trigonal YScPd [P31m], neutral Sc_{Y} defect, supercell of 27 atoms by OFR2 => density of states within about 0.4 eV of the Fermi level 1.057 states/eV per atom
tetragonal YPt₂Cu₂ [I4/mmm], neutral Cuᵢ defect, supercell of 25 atoms by HSE12s => density of states within about 0.4 eV of the Fermi level 0.270 states/eV per atom
orthorhombic Hf₂B₃C [Imm2] by DFT-PBEsol => density of states within about 0.4 eV of the Fermi level 0.274 states/eV per atom
tetragonal CaCrMnP₂ [I4̄m2], Na_{Ca} defect, on 1 of 5 sublattice sites by DFT-PBEsol => density of states within about 0.4 eV of the Fermi level 0.673 states/eV per atom, spin polarisation near the Fermi level -0.13 %, net spin moment of the cell 15.05 μB, largest spin moment on one atom 1.700 μB
tetragonal SrMg₂Y [P4/mmm] by BEEF-vdW => density of states within about 0.4 eV of the Fermi level 0.965 states/eV per atom
monoclinic Ti₈PdSi₂Sb₄ [C2], neutral Siᵢ defect, supercell of 30 atoms by DFT-PBEsol (remark: doubtful: it relaxed to a cell whose proportions differ from the given one's by over 8%) => density of states within about 0.4 eV of the Fermi level 0.748 states/eV per atom
Ti2MoSi2 [P4/mbm], W substituting for Mo, 1 in 6 by DFT-HSE06 => density of states within about 0.4 eV of the Fermi level 0.324 states/eV per atom
tetragonal Sc₅IrPt₄ [P4/mmm], neutral Vac_{Pt} defect (14-fold site), supercell of 40 atoms by BEEF-vdW => density of states within about 0.4 eV of the Fermi level 0.673 states/eV per atom